compound; system; method; remark; energy relative to O on the surface [eV]
subsurface interstitial O under the Rh(111) surface; the most weakly bound atom of an adsorbed layer of 5.3 O atoms/nm² (3 per cell), with the others left on the surface, most stable site 2.15 to 4.3 Å deep; rev-vdW-DF2; this method missed its lab check on pure metals; 3.04
subsurface interstitial O under the Al-terminated Al3Ta(110) surface; the most weakly bound atom of an adsorbed layer of 10.0 O atoms/nm² (7 per cell), with the others left on the surface, most stable site up to 2.15 Å deep; BEEF-vdW on rescaled rev-vdW-DF2 geometries; "the same calculation in rev-vdW-DF2 missed its lab check on pure metals; metastable, as a structure with another adatom moved lies over 1 eV lower; reference state: metastable, as a structure with one of the layer's atoms under the surface lies lower"; 0.10
subsurface oxygen occupying an interstitial position in Al-terminated Al3Ti(110); weakest-bound of 7 O_ads per cell (10.0 nm⁻²) taken to its lowest-energy site with depth between 2.15 and 5 Å, the rest remaining O_ads; r²SCAN+rVV10 on rescaled rev-vdW-DF2 geometries; "the same calculation in rev-vdW-DF2 missed its lab check on pure metals; the layer reconstructs the surface, and other reconstructions may be lower; reference state: metastable, as a structure with one of the layer's atoms under the surface lies lower"; 1.56
O at a subsurface interstitial site of the Al/Rh-terminated RhAl(110) surface; weakest-bound of 8 O_ads per cell (10.6 nm⁻²) taken to its lowest-energy site with depth between 2.15 and 4.3 Å, the rest remaining O_ads; rev-vdW-DF2; "this method missed its lab check on pure metals; the layer reconstructs the surface, and other reconstructions may be lower; a whole plane shifted sideways, so it may depend on the slab's size"; 3.60